DFT results

SiO₂ cluster model Si(OSiH₃)₂F-OSiH₃ in the intermediate state of its Si–O bond-breaking reaction with HF in water, 3 further explicit waters, etchant at 1 mol/L, associative path; at this point: adduct
functional: B3LYP-D4/C-PCM
Si-O distance (bond to the leaving group): 1.679 Å

gaseous As(CF3)2, name: bis(trifluoromethyl)arsenic
functional: ωB97X-D3(BJ)
Hirshfeld charge on the As atom: 0.21 e
Hirshfeld charge on each trifluoromethyl ligand: -0.11 e
Hirshfeld spin population on the As atom: 0.88
Hirshfeld spin population on each trifluoromethyl ligand: 0.06

amorphous In-Zn-O with In:Zn = 1:5, O atom (bonded to 4 Zn; 3.90 Å from the defect) at interstitial H (charge +1; as a hydroxyl; nearest metals Zn at 2.5 Å, Zn at 2.5 Å, Zn at 2.6 Å, Zn at 2.7 Å and Zn at 2.8 Å)
functional: DFT (r2SCAN)
remark: such values missed their lab check; a learned potential made the glass; includes a lasting rearrangement of the glass
quadrupole coupling C_Q of ¹⁷O: 1.50 MHz
field-gradient asymmetry η: 0.81

fourth intermediate in the aqueous cleavage of the Ta-O bond of TaO(OH)2-OTaO(OH)2 (a cluster model of Ta2O5) by H2O2 (keeping its O-O bond), 3 further explicit waters, etchant at 1 mol/L, a path on which the metal first binds the new group; at this point: with the bond whole and a new group other than water on the metal
functional: ωB97M-V/SMD//B3LYP-D4
Ta-O Wiberg bond order (bond to the leaving group): 0.45
intrinsic atomic orbital charge on the central Ta: 1.97 e
intrinsic atomic orbital charge on the leaving O: -0.81 e

vapor-phase elimination of atomic O from HfOF to give HfF
functional: CCSD(T)//ωB97X-D3(BJ)
remark: not checked against measurements
bond dissociation energy at 0 K: 7.21 eV

OH-terminated amorphous SiO₂ (4.1 OH/nm²), reaction O-H* + SiMe3Cl → O-SiMe3* + HCl (first ligand exchange), surface cell area 1.45 nm²
functional: r²SCAN+rVV10
remark: one patch of a glass that a learned potential made; the reference surface relaxed to a lower form
H-Cl distance at the transition state (a bond that the reaction forms): 2.26 Å
Si-O distance at the transition state (a bond that the reaction forms): 2.04 Å
O-H distance at the transition state (a bond that the reaction breaks): 0.99 Å
Si-Cl distance at the transition state (a bond that the reaction breaks): 2.60 Å
lower bound on the transition state's imaginary frequency: 124 cm-1

reaction Mo(N(CH3)2)* + H* → Mo* + HN(CH3)2* on Si-terminated Mo5Si3(110)
functional: harmonic transition-state theory on optB88-vdW//rev-vdW-DF2
remark: the same calculation in rev-vdW-DF2 missed its lab check on barriers; only an estimate, as no saddle converged
log10 of the forward rate constant in s⁻¹ (200 °C, per site at unit coverages): -5.4
log10 of the forward rate constant in s⁻¹ (300 °C, per site at unit coverages): -2.1
log10 of the forward rate constant in s⁻¹ (400 °C, per site at unit coverages): 0.2
log10 of the backward rate constant in s⁻¹ (300 °C, per site at unit coverages): 10.4

CF₄ adsorbed on a bare RuAl(110) slab, intact molecule, surface coverage 1.00 nm^-2
functional: rev-vdW-DF2
remark: the same calculation in r2SCAN+rVV10 missed its lab check
adsorption energy (negative if bound): -0.15 eV

first transition state (TS1) of aqueous Si–N bond cleavage by H2O, assisted by H₃PO₄, in the SiF₃-N(SiH₃)₂ cluster model of silicon nitride, 3 further explicit waters, etchant at 1 mol/L, associative path; at this point: Si-O forms
functional: B3LYP-D4/C-PCM
Si-N distance (bond to the leaving group): 1.691 Å
magnitude of the imaginary frequency: 137 cm-1
Si-O distance (forming bond): 2.334 Å
angle between the forming bond and the bond to the leaving group: 84 degrees

zinc-blende-type AlN alloyed with Ca and Ti at cation fractions of 16.7% and 16.7%, respectively, fully relaxed Al₃₂Ca₈Ti₈N₄₈ supercell, one special quasi-random structure
functional: DFT-LDA
remark: not checked against measurements
lattice constant a: 4.505 Å

polar orthorhombic (Pca21) HfO₂ with Ba on 3.12% of the cation sites and compensating vacancies on 1.56% of the O sites, (111) film, equibiaxial strain 0%, one SQS realization, cell contents Hf₃₁BaO₆₃
functional: r²SCAN+rVV10
remark: not checked against measurements
theoretical band gap (counting any defect levels): 4.5 eV

bare Rh(111), surface Rh atom (bonded to 9 Rh, and to Cl and Ti of the adsorbate; 0.1 Å above the adsorbate-free surface's top heavy atom; one of 2 alike) beside the adsorbed product of the step TiCl4 → TiCl3* + Cl*, coverage 1.01 per nm²
functional: RPBE ΔSCF on r²SCAN+rVV10 geometries
remark: its lab check passed, but had no case like this; the product may have lower forms
core-level Rh 3d5/2 binding energy (from the Fermi level, calibrated to one measured line): 306.97 eV
core-level Rh 3d5/2 binding-energy shift (relative to the substrate's own line): -0.25 eV